DFT results

Compound & Space group & System & Method & Result & experiment \\
\hline
LiRhSbY & F$\bar{4}$3m & - & r2SCAN meta-GGA & crystal density 7.34 g/cm3; energy of cohesion 4.34 eV/atom & - \\
Co$_2$H$_6$Th & P6/mmm & - & r2SCAN meta-GGA & crystal density 8.28 g/cm3; energy of cohesion 3.60 eV/atom; density of states at the Fermi level 0.12 per eV per atom & - \\
Hg3AsSe4I & P63mc & - & r2SCAN+rVV10 & crystal density 7.16 g/cm3; energy relative to the most stable decomposition products -8 meV per atom; energy of cohesion 2.20 eV/atom & - \\
KMnP & P4/nmm & - & r2SCAN meta-GGA & crystal density 3.04 g/cm3; energy relative to the most stable decomposition products -133 meV per atom; energy of cohesion 3.19 eV/atom & - \\
Br$_3$CdIn & Pm$\bar{3}$m & - & r2SCAN meta-GGA & crystal density 4.76 g/cm3; energy relative to the most stable decomposition products 90 meV per atom; energy of cohesion 2.35 eV/atom & - \\
IrO$_4$PSn$_3$ & R3 & - & DFT (PBE) & crystal density 7.45 g/cm3; energy relative to the most stable decomposition products -20 meV per atom; energy of cohesion 5.07 eV/atom & - \\
CSmSnTh$_2$ & P4/mmm & - & r2SCAN meta-GGA & crystal density 9.54 g/cm3; energy relative to the most stable decomposition products 75 meV per atom; density of states at the Fermi level 0.70 per eV per atom & - \\
GeLiTl & F$\bar{4}$3m & - & r2SCAN meta-GGA & crystal density 7.00 g/cm3; energy relative to the most stable decomposition products 91 meV per atom; energy of cohesion 2.62 eV/atom; density of states at the Fermi level 0.09 per eV per atom & - \\
TaNbS2Cl2 & Pm & - & vdW-DF-cx & crystal density 5.63 g/cm3; energy relative to the most stable decomposition products 117 meV per atom; density of states at the Fermi level 0.19 per eV per atom & - \\
Al$_3$CaMgNi & Cmcm & - & r2SCAN meta-GGA & crystal density 3.03 g/cm3; energy relative to the most stable decomposition products 31 meV per atom; energy of cohesion 3.59 eV/atom; density of states at the Fermi level 0.34 per eV per atom & - \\
BaTeO2F4 & Cm & - & r2SCAN meta-GGA & crystal density 5.14 g/cm3; energy of cohesion 4.18 eV/atom & - \\
GaLaO$_3$ & P4/mbm & - & r2SCAN meta-GGA & crystal density 7.26 g/cm3; energy relative to the most stable decomposition products 23 meV per atom; energy of cohesion 6.00 eV/atom & GaLaO3 (perovskite, Pnma): density = 7.208 g/cm³ (from unit-cell volume) \\
Br$_5$GeLa$_4$ & C2/m & - & r2SCAN+rVV10 & crystal density 5.06 g/cm3; energy relative to the most stable decomposition products 26 meV per atom; energy of cohesion 4.67 eV/atom; density of states at the Fermi level 0.43 per eV per atom & - \\
BrH$_2$Y & R$\bar{3}$m & - & r2SCAN+rVV10 & crystal density 4.55 g/cm3; energy relative to the most stable decomposition products -17 meV per atom; energy of cohesion 3.89 eV/atom & - \\
BGe$_3$H$_2$Th$_3$ & P$\bar{6}$2m & - & r2SCAN meta-GGA & crystal density 8.93 g/cm3; energy of cohesion 5.13 eV/atom; density of states at the Fermi level 0.343 per eV per atom & - \\
MgGa2Te2S2 & R-3m & - & r2SCAN+rVV10 & crystal density 4.42 g/cm3; energy of cohesion 3.59 eV/atom & - \\
LiPt$_3$Sn$_2$ & P6/mmm & - & r2SCAN meta-GGA & crystal density 11.58 g/cm3; energy relative to the most stable decomposition products 123 meV per atom; energy of cohesion 4.72 eV/atom; density of states at the Fermi level 0.25 per eV per atom & - \\
Au$_2$TiZn & P4/mmm & NM calculation & r2SCAN meta-GGA & crystal density 12.78 g/cm3; energy of cohesion 3.50 eV/atom; density of states at the Fermi level 0.694 per eV per atom & - \\
MgSi2O5 & P2/c & - & r2SCAN meta-GGA & crystal density 2.30 g/cm3; energy relative to the most stable decomposition products 46 meV per atom; energy of cohesion 6.16 eV/atom & - \\
AuO$_4$P & C2/c & - & r2SCAN+rVV10 & crystal density 6.00 g/cm3; energy relative to the most stable decomposition products -116 meV per atom; energy of cohesion 4.58 eV/atom & - \\
NaAuO2 & Cmcm & - & r2SCAN meta-GGA & crystal density 7.13 g/cm3; energy relative to the most stable decomposition products 51 meV per atom; energy of cohesion 3.40 eV/atom & - \\
PdCuZn2 & Fm-3m & - & DFT (PBEsol) & crystal density 9.52 g/cm3; density of states at the Fermi level 0.31 per eV per atom & - \\
As$_2$KSn$_2$ & R$\bar{3}$m & - & r2SCAN meta-GGA & crystal density 4.96 g/cm3; energy relative to the most stable decomposition products 16 meV per atom; energy of cohesion 2.98 eV/atom; density of states at the Fermi level 0.33 per eV per atom & - \\
IrSn4 & P3121 & - & r2SCAN meta-GGA & crystal density 9.49 g/cm3; energy relative to the most stable decomposition products 13 meV per atom; energy of cohesion 4.20 eV/atom; density of states at the Fermi level 0.25 per eV per atom & - \\
YbB2C2 & P4/mbm & - & r2SCAN meta-GGA & crystal density 7.16 g/cm3; energy relative to the most stable decomposition products 6 meV per atom; energy of cohesion 6.43 eV/atom; density of states at the Fermi level 0.72 per eV per atom & - \\
MoNaNbO$_6$ & Pc & - & r2SCAN meta-GGA & crystal density 4.45 g/cm3; energy of cohesion 5.78 eV/atom & - \\
WC-type TeZr & - & - & r2SCAN+rVV10 & crystal density 7.55 g/cm3; energy relative to the most stable decomposition products -50 meV per atom; energy of cohesion 5.28 eV/atom; density of states at the Fermi level 0.12 per eV per atom & - \\
Br$_4$HgLi$_2$ & Pmn2$_1$ & - & r2SCAN+rVV10 & crystal density 4.53 g/cm3; energy relative to the most stable decomposition products 36 meV per atom; energy of cohesion 2.60 eV/atom & - \\
NbSb & P$\bar{6}$m2 & - & r2SCAN+rVV10 & crystal density 8.49 g/cm3; energy of cohesion 5.04 eV/atom; density of states at the Fermi level 0.212 per eV per atom & - \\
BaC$_4$O$_4$ & I4/mcm & - & r2SCAN+rVV10 & crystal density 3.35 g/cm3; energy relative to the most stable decomposition products 327 meV per atom; energy of cohesion 6.23 eV/atom & - \\
BaGe$_4$Li$_{12}$ & Im$\bar{3}$ & - & r2SCAN meta-GGA & crystal density 1.92 g/cm3; energy relative to the most stable decomposition products 271 meV per atom; energy of cohesion 2.27 eV/atom; density of states at the Fermi level 0.58 per eV per atom & - \\
baddeleyite-type O$_2$Ti & P2$_1$/c & - & r2SCAN+rVV10 & crystal density 4.61 g/cm3; energy relative to the most stable decomposition products 26 meV per atom; energy of cohesion 6.89 eV/atom & density = 4.72 g/cm³ (akaogiite); O2Ti (rutile, P42/mnm): cohesive energy = 6.6 eV per atom \\